Simulation summary

Ir(CH₂CHCH₂)(CO)₃* dissociation to Ir(CO)₃* + CH₂CHCH₂* on CH₂CHCH₂-precovered Ir(111) (3.1 CH₂CHCH₂ nm⁻²), surface cell area 1.61 nm²
functional: rev-vdW-DF2
remark: the barrier may be far too high, as the path may not begin at the reactant's lowest pose
iridium-carbon distance in the activated complex (bond being broken): 3.08 Å
ν‡ (magnitude of the imaginary frequency, fixed slab): 41 1/cm
net Bader charge of the adsorbate at the transition state: -0.56 e
ZPE difference between transition state and initial state: -0.04 eV